When YCuSnSe3 in P21/m is calculated with r2SCAN+rVV10, the hole effective mass along b is 0.73 m_e, the hole mass 15° off the ab-plane normal is 3.6 m_e and the hole effective mass mh* at 15° from [100] is 5.6 m_e.
When ThZr2Sn in Cmcm is calculated with r2SCAN meta-GGA, the L* value is 78, the a* (CIELAB colour) is 2, the b* value is 1 and the chroma (C*ab) is 2.